According to DFT-r2SCAN, AgAl₄Au₄Sr₂Zn (C2/m) has an average nearest-neighbor distance around Ag (CN = 12) of 2.894 Å and an average nearest-neighbor distance around Zn (CN = 12) of 2.885 Å.